Computed values

r2SCAN+U run on SrCr2(P2O7)2(-112) [P-1], terminated by O over half a layer of O and O finished: shift of the outer O atoms toward the vacuum, relative to the slab midplane = 0.45 Å
r2SCAN run on V4As3 [C2/m], paired As-on-V and V-on-As antisites, charge: 0 finished: antisite pair formation energy (nearby sites) = 4.60 eV
r2SCAN with HSE06 band edges run on benitoite-type BaSi4O9, Si_i defect, growth conditions giving the lowest defect formation energy finished: formation energy (charge -2, Fermi level at VBM) = 15.56 eV, formation energy (charge -3, Fermi level at VBM) = 22.00 eV
r2SCAN run on luberoite (Pt5Se4), (001) slab, terminated by Pt over 2 Se finished: surface energy γ = 0.54 J m-2